Calculated properties

Ca6Cu2Sn7 (C2/m) by r²SCAN → reflectivity for light of wavelength 450 nm 50 %, reflectivity for light of wavelength 550 nm 48 %, reflectivity for light of wavelength 633 nm 46 %, reflectivity for light of wavelength 650 nm 46 %
Sc2Ru3Ga2 (C2/m) by r²SCAN → reflectivity for light of wavelength 450 nm 48 %, reflectivity for light of wavelength 550 nm 53 %, reflectivity for light of wavelength 633 nm 57 %, reflectivity for light of wavelength 650 nm 58 %
GaSnZn₄ (F4̄3m) by r²SCAN → reflectivity for light of wavelength 450 nm 91 %, reflectivity for light of wavelength 550 nm 91 %, reflectivity for light of wavelength 633 nm 91 %, reflectivity for light of wavelength 650 nm 91 %
NRu₂Ta₄ (Fd3̄m) by r²SCAN → reflectivity for light of wavelength 450 nm 49 %, reflectivity for light of wavelength 550 nm 53 %, reflectivity for light of wavelength 633 nm 56 %, reflectivity for light of wavelength 650 nm 57 %